formula & space group & case & method & remark & Seebeck coefficient S at T = 600 K and doping concentration 1e+18 cm⁻³ [μV K⁻¹] & Seebeck coefficient S at T = 600 K and doping concentration 1e+19 cm⁻³ [μV K⁻¹] & Seebeck coefficient S at T = 600 K and doping concentration 1e+20 cm⁻³ [μV K⁻¹] & Seebeck coefficient S at T = 600 K and doping concentration 1e+21 cm⁻³ [μV K⁻¹] \\
\hline
K$_2$Pb$_2$Ge$_2$O$_7$ & P$\bar{3}$ & conduction electrons & r²SCAN+SOC & - & -592 & -395 & -208 & -83 \\
boron nitride & P6$_3$/mmc & conduction electrons & r²SCAN+SOC & - & -648 & -450 & -256 & -95 \\
Mg3PtO2(BO3)2 & C2/m & electrons & r²SCAN+SOC & The electrons are so heavy that they may hop rather than move in bands, which the calculation assumes & -845 & -646 & -448 & -246 \\
Na$_2$UTeO$_7$ & Ama2 & p-type transport & HSE06+SOC & The holes are so heavy that they may hop rather than move in bands, which the calculation assumes & 793 & 594 & 396 & 196 \\
Bi2Ge3S6 & C2/m & electrons & r²SCAN+SOC & The undoped crystal's own electrons and holes change the coefficient by 10 μV/K or more up to 10¹⁸ per cm³ at 300 K, up to 10¹⁹ at 600 K and up to 10²⁰ at 900 K, and the second set's often at heavier doping and lower temperature too. Those values hang on the gap, and on giving electrons and holes the same relaxation time. r2SCAN usually makes a gap too narrow. HSE06 gives these bands a gap of 0.38 eV & -77 & -166 & -106 & -65 \\
niobium tetratelluride & P4/mcc & p-type transport & r²SCAN+SOC & The undoped crystal's own electrons and holes change the coefficient by 10 μV/K or more up to 10²¹ per cm³ at 300 K, up to 10²¹ at 600 K and up to 10²¹ at 900 K, and the second set's often at heavier doping and lower temperature too. Those values, of which some even have their sign reversed, hang on the overlap, and on giving electrons and holes the same relaxation time. r2SCAN can close a real gap. HSE06 gives these bands no gap & -16 & -16 & -17 & -21 \\
BaPtS2 & Cmcm & electrons & HSE06+SOC & - & -592 & -399 & -237 & -112 \\
α-sodium monouranate & - & p-type transport & r²SCAN+SOC & - & 747 & 548 & 351 & 166 \\